First-principles data

According to r2SCAN, Ni2MnTe3 in P21/m has a ΔEf of -0.29 eV/atom.
According to r2SCAN, the (110) surface plane of HfVGe in I4/mmm has a surface energy γ of 2.08 J m-2.